rSCAN run on Al6P2AsSb3 (#156), Sn substitutional on Sb (site 1 of 3), 1 in every 12 substituted (remark: doubtful: it includes the strain energy of another functional's geometry) finished: substitutional energy = 1.16 eV